First-principles data

Crystal; Symmetry; System; Functional; Mean outward relaxation of the nearest neighbours around the defect [angstrom]; max. displacement of host atoms [angstrom]
NbCo6Al5; Cmmm; neutral Nb-on-Al antisite (site 3 of 3), 36-atom cell; DFT-PBEsol; 0.018; 0.030
lanthanum scandium zirconium arsenide La2ScZrAs4; No. 10; neutral scandium vacancy, 32-atom cell; DFT (r2SCAN); 0.057; 0.078